Simulation summary

We ran ensemble Monte Carlo (on r²SCAN's valleys corrected by HSE06) on stannite-type CdCu2SiTe4 and found that its drift velocity of electrons at 20 kV/cm is 0.799 10⁷ cm/s.